- tetragonal YBaSe2F (space group P4/mmm, tetragonal), La_Y, 1 in 8: r2SCAN substitution energy 0.46 eV
- Ti3NiGe2Si2 (space group Pm), Mo substituting for Ti (6-fold site), 1 in 12: r²SCAN-L (remark: doubtful: it includes the strain energy of another functional's geometry) substitution energy 0.74 eV
- B2 MnNi, Ge_Mn, 1 in 16: PBEsol substitution energy -0.89 eV
- Sc3ZnAl3Ge2 (space group P31m), Si substituting for Ge, 1 in 6: PET-OMat-S (machine-learned potential) substitution energy 0.05 eV
- monoclinic YClBr2 (space group C2/m, monoclinic), Se_Br, 1 in 16: HSE06+D3(BJ) (remark: doubtful: it includes the strain energy of another functional's geometry) substitution energy 2.63 eV
- CoAgAl2 (space group I-4m2), Ni substituting for Co, 1 in 9: SOGGA (remark: doubtful: it includes the strain energy of another functional's geometry) substitution energy -0.42 eV
- CsCl-type InPd, Be_Pd, 1 in 16: TM (remark: doubtful: it includes the strain energy of another functional's geometry) substitution energy 2.29 eV
- B-diniobium pentoxide (space group C2/c, monoclinic), Lu_Nb, 1 in 8: HSE06 (remark: doubtful: it includes the strain energy of another functional's geometry) substitution energy 3.75 eV
- rhombohedral BiRh2MgO6 (space group R3, rhombohedral), F_O (3-fold site), 1 in 24: mBEEF (remark: doubtful: it includes the strain energy of another functional's geometry) substitution energy -0.85 eV
- cubic AgAuMg2 (space group Fm-3m, cubic), Pd_Au, 1 in 16: PBEsol (remark: doubtful) substitution energy -0.12 eV
- SnGe5 (space group P21), Sb substituting for Ge (site 5 of 5), 1 in 20: HSE06 substitution energy 0.43 eV
- rhombohedral SnTi4Te8 (space group R-3m, rhombohedral), Se_Te (4-fold site), 1 in 16: PBEsol substitution energy -0.72 eV